Calculated properties

| Compound | Symmetry | Case | Theory | Remark | Result | expt. |
|---|---|---|---|---|---|---|
| CsKNaI3 | C2/m | - | MACE-MPA-0 (machine-learned potential) | - | atomic volume 46 Å^3/atom | - |
| ZrTiCoPd | - | film, in (110) orientation,, film thickness ~8 Å, plane indexed on the ordered lattice | DFT-HSE06 | - | calculated E_gap 0.0 eV | - |
| Ag2CuSnSe4 | I-4 | (100) surface, 5.9 Å film | DFT-HSE06 | doubtful: it includes the strain energy of another functional's geometry | γ_surf 0.4 J/m2 | - |
| YCr2O6 | P-31m | (10-11) surface, 12.7 Å film | DFT-PBEsol | - | calculated E_gap 0.0 eV | - |
| Pb4SeTe3 | C2/m | neutral Se vacancy, supercell size: 48 atoms, reference: pure elements | DFT-HSE06 | doubtful: it includes the strain energy of another functional's geometry | E_form 2.5 eV | - |
| HfZr5In8 | Cmmm | - | PET-MAD-S 1.6 (machine-learned potential) | - | atomic volume 24 Å^3/atom | - |
| Nb2MoAlC2 | P3m1 | neutral Nb vacancy (site 4 of 4), 48-atom supercell | BEEF-vdW | doubtful: the cells may differ in a second way, such as a distortion that only some of them made, so their differences needn't come from the stated change | N(E) within ~0.4 eV of EF 0.480 states/eV per atom | - |
| MnTa2S6 | C2/m | sheet, 1 layer | rVV10 | - | cleaving energy 0.4 J/m2 | - |
| Mg2NbPd3 | P4/mmm | - | PET-OMat-S (machine-learned potential) | - | atomic volume 16 Å^3/atom | - |
| Mg3Si2 | P4/mbm | neutral Mg self-interstitial, Si-rich limit, 40-atom supercell | r²SCAN+SOC | doubtful: it includes the strain energy of another functional's geometry | E_form 1.8 eV | - |
| CuNiIrS4 | Imma | neutral Cu vacancy, 28-atom cell | HSEsol | - | N(E) within ~0.4 eV of EF 0.339 states/eV per atom | - |
| RbSmC2O6 (001) | C2/c | 13.3 Å thick film | PET-OMat-S (machine-learned potential) | - | γ_surf 0.3 J/m2 | - |
| Y5ScAl4 | P4/mmm | - | r²SCAN+SOC | - | N(E) within ~0.2 eV of EF 0.640 states/eV per atom | - |
| ScRhSi3 (100) | Cmmm | 3.9 Å thick film | DFT-PBEsol | - | calculated E_gap 0.0 eV | - |
| Ni2InSn | Pmm2 | neutral Sn vacancy (site 3 of 3), supercell size: 24 atoms, reference: pure elements | SevenNet-0 (machine-learned potential) | - | E_form 1.6 eV | - |
| B2 VRu | Pm-3m | - | PBEsol+DMFT | - | calculated E_gap 0.0 eV | band gap 0 eV (CsCl type, a metal, no gap) |
| Y5ScAsS5 | P1 | - | DFT-r2SCAN | - | ρ_calc 4.742 g/cm³; average nearest-neighbour interatomic distance 2.721 Å; unit-cell edge length a 6.771 Å; lattice constant b 6.773 Å; lattice constant c 6.775 Å; average nearest-neighbor distance around Sc (CN = 6) 2.702 Å | - |
| MgGe2SnSe4 | Cmmm | - | PET-OMat-S (machine-learned potential) | - | atomic volume 24 Å^3/atom | - |
| YScO3 | Pnma | La substituting for Sc, 1 in 8 | r²SCAN+D3(BJ)-ATM | - | calculated widest gap in the density of states around EF 4.650 eV; calculated gap between the highest occupied and lowest unoccupied levels 4.650 eV | YScO3 (phase not stated): band gap 5.8 eV (film, co-sputtered on Ge) |
| BaRu2Ge2 (100) | Fddd | 7.9 Å thick film | r²SCAN+SOC | - | work function Φ 3.7 eV | - |
| YZn3N3 | P63/mmc | Si substituting for N (6-fold site), 4.17% Si | DFT-r2SCAN | - | unit-cell edge length a 3.424 Å; lattice constant c 17.38 Å; volume change per atom 2.389 % | - |
| CaY5Se6 | C2/m | - | DFT-PBEsol | - | atomic volume 23 Å^3/atom | - |
| Mg2AgInSe4 (010) | Cm | 4.3 Å thick film | DFT-HSE06 | - | conduction band minimum below the vacuum level 3.5 eV | - |
| P2Se | P21/m | Si-on-P substitution (next to 3 P), on 1 of 16 sublattice sites | DFT (LDA) | doubtful: it includes the strain energy of another functional's geometry | substitutional energy 0.6 eV | - |
| TiNi5 | - | film, in (010) orientation,, t ≈ 10 Å, outermost Ni atoms replaced with Pd | optB86b-vdW | - | work function Φ 4.9 eV | - |
| Hf2WTiO8 (100) | Imm2 | 10.0 Å thick film | DFT-HSE06 | - | total magnetic moment per atom 0.2 μ_B/atom | - |
| Fe4Co3 | I4/mmm | - | DFT-PBEsol | - | N(E) within ~0.4 eV of EF 0.791 states/eV per atom; spin polarization near the Fermi level -53.29 %; maximum site-projected spin moment 2.743 μB | - |
| TiIrSi | P31m | Mn-on-Ti substitution, on 1 of 9 sublattice sites | DFT-r2SCAN | - | N(E) within ~0.4 eV of EF 0.566 states/eV per atom; spin polarization near the Fermi level -1.25 %; net magnetic moment of the simulation cell (spin only) 3.404 μB; maximum site-projected spin moment 3.839 μB | - |
| HfMnIr2 | Pmmm | - | MVS | - | N(E) within ~0.4 eV of EF 0.268 states/eV per atom; maximum site-projected spin moment 4.036 μB | - |
| TiNbMo6 | P4/mmm | W-on-Mo substitution (site 2 of 3), on 1 of 24 sublattice sites | DFT-r2SCAN | - | unit-cell edge length a 4.477 Å; lattice constant c 6.334 Å; ⟨d⟩ from the doped site to its 8 NNs 2.742 Å; volume change per atom 0.051 % | - |
| Ru3ZnSi2 | P4/mmm | - | DFT-PBEsol | - | atomic volume 13 Å^3/atom | - |
| orthorhombic SrCuO2 | - | Hf-on-Cu substitution, on 1 of 8 sublattice sites | DFT-r2SCAN | - | unit-cell edge length a 3.632 Å; lattice constant b 16.20 Å; lattice constant c 3.992 Å; ⟨d⟩ from the doped site to its 4 NNs 2.006 Å; volume change per atom 2.684 % | - |